unsupported 8-cation-layer (110) slab cleaved from ferroelectric o-ZrO2 (Pca21), polar axis along c, under +3% biaxial strain, clean surfaces by HSE06 on r²SCAN+rVV10 geometries (remark: not checked against measurements) → γ_surf (mean of both faces, relative to the equally strained crystal) 1.39 J/m^2, energy difference ΔE relative to the undeformed monoclinic (P21/c) bulk crystal 566.5 meV per cation, total energy of the uncleaved crystal at matching strain relative to that of undeformed monoclinic bulk (space group P21/c) 138.0 meV per cation, vacuum-level difference ΔE_vac between the two sides (absolute value) 0.01 eV
Mo3Si in Pm-3n, (100) surface, outer planes as cut: Mo2Si/Mo/Mo2Si/Mo at depths of 0.0/1.2/2.4/3.7 Å by r²SCAN+rVV10//rev-vdW-DF2 (remark: not checked against measurements) → γ_surf (at mid-range chemical potentials) 2.84 J/m^2
substrate-free HfO2 film 8 cation layers thick, cut parallel to the (100) plane of the tetragonal P42/nmc crystal, indexed with a = 3.6 Å, b = 3.6 Å, c = 5.2 Å, coverage of 3 HCl per 37 Å² on each surface by r²SCAN+rVV10 (remark: not checked against measurements) → γ_surf (mean of both faces, relative to the crystal and free HCl at 0 K) -0.30 J/m^2, E_rel w.r.t. monoclinic P21/c bulk and HCl(g) at 0 K 42.4 meV per cation, relative energy of the parent bulk polymorph, referenced to bulk monoclinic P21/c 127.8 meV per cation
unsupported 3-cation-layer slab model of the rutile (P42/mnm) TiO2 (101) surface, adsorbate-free by PBEsol on r²SCAN+rVV10 geometries (remark: not checked against measurements) → γ_surf (mean of both faces) 1.27 J/m^2, vacuum-level difference ΔE_vac between the two sides (absolute value) 0.00 eV
isolated GaN(11-20) slab of 10 cation planes built from the P6_3mc wurtzite phase, with 1 adsorbed HCl per face in a 29 Å² surface unit cell by LDA on r²SCAN+rVV10 geometries (remark: not checked against measurements) → γ_surf (mean of both faces, relative to the crystal and free HCl at 0 K) 0.46 J/m^2, relative energy (bulk P63mc wurtzite plus free HCl at 0 K set to zero) 82.5 meV per cation, energy of adsorption on the initially bare film, per HCl (negative when energetically favoured) -2.821 eV
unsupported 8-cation-layer (101) slab cleaved from ferroelectric o-Hf0.5Zr0.5O2 (Pca21), polar axis c, Hf and Zr in alternate planes, at -1.5% biaxial strain, with 1 × (OH⁻ added on the positive face and H⁺ added on the negative face) per 36 Å² cell by HSE06 on r²SCAN+rVV10 geometries (remark: not checked against measurements) → γ_surf (mean of both faces, relative to the equally strained crystal and free H2O at 0 K) 1.14 J/m^2, energy relative to the bulk monoclinic (P21/c) phase without strain and free H2O at 0 K 402.9 meV per cation, total energy of the uncleaved crystal at matching strain relative to that of undeformed monoclinic bulk (space group P21/c) 85.2 meV per cation
ZrSi2 in #63, (010) face, outer planes as cut: Zr/Si/Si/Zr at depths of 0.0/0.8/2.3/3.1 Å, axes: 3.7 × 14.8 × 3.7 Å by optB88-vdW//rev-vdW-DF2 (remark: not checked against measurements) → γ_surf (at mid-range chemical potentials) 2.20 J/m^2
Al3Ti in #139, (100) face, axes: 3.8 × 3.8 × 8.6 Å by r²SCAN+rVV10//rev-vdW-DF2 (remark: not checked against measurements) → γ_surf 2.14 J/m^2
substrate-free cubic CeO2 film (Fm-3m fluorite phase, (110) orientation, 8 cation layers), 42 Å² surface cell, 1 × (one O swapped for 2 Cl) on each of the top and bottom faces by LDA on r²SCAN+rVV10 geometries (remark: not checked against measurements) → γ_surf (mean of both faces, relative to the crystal and free HCl and H2O at 0 K) 0.52 J/m^2, energy relative to the bulk cubic (fluorite, Fm-3m) phase and free HCl and H2O at 0 K 169.2 meV per cation, energy of the exchange reaction between the bare film and HCl, evolving H2O, per O replaced by 2 Cl (negative if exothermic) -2.133 eV, vacuum-level difference ΔE_vac between the two sides (absolute value) 0.00 eV
CuAl2 in #140, (111) face, outer planes as cut: Al/Cu2/Al/Al2 at depths of 0.0/0.2/0.4/1.0 Å, axes: 6.0 × 6.0 × 4.9 Å by RPBE//rev-vdW-DF2 (remark: not checked against measurements) → γ_surf (at mid-range chemical potentials) 1.06 J/m^2
RuAl in #221, (210) face, outer planes as cut: Al/Ru/Al/Ru at depths of 0.0/0.7/1.3/2.0 Å by optB88-vdW//rev-vdW-DF2 (remark: not checked against measurements) → γ_surf (at mid-range chemical potentials) 2.16 J/m^2
a free-standing (100) film of 6 cation layers cut from rutile (P42/mnm) SnO2, 2×1 cell, with 2 HF taken up on each face per 30 Å² cell by LDA on r²SCAN+rVV10 geometries (remark: not checked against measurements) → γ_surf (mean of both faces, relative to the crystal and free HF at 0 K) -0.72 J/m^2, E_rel (refs. bulk P42/mnm rutile and free HF, 0 K) -226.4 meV per cation, energy of adsorption on the initially bare film, per HF (negative when energetically favoured) -2.137 eV